Computed values

Task: estimate the PBE result for PtCu (P-6m2).
Answer: E_f -0.14 eV atom⁻¹

Q: What does PW91 give for L10 NiCu (P4/mmm)?
A: The E_f is 0.07 eV atom⁻¹.

Q: What does PBE give for TiMo3Fe8 (P3m1) (remark: doubtful: it includes the strain energy of another functional's geometry)?
A: The E_f is 0.01 eV atom⁻¹.

Q: What does r2SCAN give for Ag6Al5GaO12 (P-31m) (remark: doubtful: it includes the strain energy of another functional's geometry)?
A: The E_f is -2.10 eV atom⁻¹.

Task: estimate the MACE-MPA-0 (machine-learned potential) result for Mg3STe2 (P-3m1).
Answer: E_f -0.96 eV atom⁻¹

Q: What does r²SCAN+rVV10 give for GeSiCSn (R3m)?
A: The E_f is 0.45 eV atom⁻¹.

Q: What does r2SCAN give for Ni2AuSn (Fm-3m)?
A: The E_f is -0.08 eV atom⁻¹.

Task: estimate the PBE result for SrHfMoO6 (F-43m).
Answer: E_f -2.75 eV atom⁻¹